1. Co16Ru47Zn (Cm): DFT (r2SCAN) formation energy from the elements 0.13 eV atom⁻¹
2. LuBi3O6 (R-3): DFT (r2SCAN) electronic part of the relative permittivity at the r²SCAN level 4.98